amorphous In-Ga oxide (In:Ga = 1:2), O atom (bonded to 1 In and 3 Ga; 2.64 Å from the defect) at an O vacancy holding one H (charge -1; as H on metal; the missing O was bonded to 1 In and 3 Ga; nearest metals In at 2.0 Å, Ga at 2.1 Å, Ga at 2.2 Å, Ga at 2.4 Å and Ga at 3.2 Å) by LAK on r2SCAN geometries (remark: such values missed their lab check; a learned potential made the glass; metals trap two of the electrons, and in HSE06 such forms are almost never as stable as charge +1) → quadrupole coupling C_Q of ¹⁷O 3.83 MHz
Zn in place of one Ni atom 4.2 Å below the Al/Ni-terminated NiAl(110) surface by rev-vdW-DF2 → height of Zn above the clean surface's top atoms -4.11 Å, displacement of Zn from the lattice site 0.04 Å, distance from Zn to the nearest Al 2.56 Å, distance from Zn to the nearest Ni 2.81 Å, Bader charge of Zn -0.94 e, largest displacement of a host atom 0.12 Å
two-atom system of uncharged Fe and Rb in free space, b = 0 trajectory on the lowest electronic state found, as a function of relative translational energy by scalar-relativistic CCSD(T) (remark: not checked against measurements) → distance of closest approach (at 1 eV) 2.205 Å, distance of closest approach (at 3 eV) 1.899 Å, distance of closest approach (at 30 eV) 1.298 Å, distance of closest approach (at 100 eV) 1.025 Å, distance of closest approach (at 300 eV) 0.803 Å, distance of closest approach (at 1000 eV) 0.578 Å
two-atom system of uncharged O and Au in free space, screened-to-unscreened ratio of the internuclear potential, for the lowest state found by scalar-relativistic r2SCAN (remark: not checked against measurements) → screening function (1.1 Å apart) 0.00420, screening function (1.2 Å apart) 0.00250, screening function (1.3 Å apart) 0.00133, screening function (1.4 Å apart) 0.000553, screening function (1.5 Å apart) 5.3e-05, screening function (1.6 Å apart) -0.000253
two-atom system of uncharged Li and Ta in free space, lowest-energy state found, separate α and β spatial orbitals by scalar-relativistic r2SCAN → expectation value of S² (0.9 Å apart) 0.00, expectation value of S² (1 Å apart) 0.00, expectation value of S² (1.1 Å apart) 0.00, expectation value of S² (1.2 Å apart) 0.00, expectation value of S² (1.3 Å apart) 0.00, expectation value of S² (1.4 Å apart) 0.00
free-standing (100) slab of polar orthorhombic (Pca21) ZrO₂ with 6 cation layers, polar axis along c, 1 HCl adsorbed on each surface per 26 Å² cell by r2SCAN on r2SCAN+rVV10 geometries (remark: not checked against measurements; sensitive to the arrangement of H) → magnitude of the difference between its faces' vacuum levels 0.00 eV
the gas-phase dissociation AuI → Au + I by ωB97M-V//ωB97X-D3(BJ) (remark: not checked against measurements; includes a large, rough spin-orbit shift) → bond dissociation energy at 0 K 2.24 eV
hexagonal Ti₅Si₃ (P6₃/mcm), Zn_Ti, lowest-energy inequivalent site by PBEsol on r2SCAN geometries (remark: not checked against measurements) → solution energy (against bulk Zn and bulk Ti) 1.76 eV